Simulation summary

We ran PBEsol+SOC on rhombohedral europium oxide fluoride and found that its near-Fermi-level density of states (DOS, window half-width ≈ 0.2 eV) is 1.652 states/eV per atom, its maximum local spin moment is 5.971 μ_B and its maximum absolute local orbital moment is 0.953 μ_B.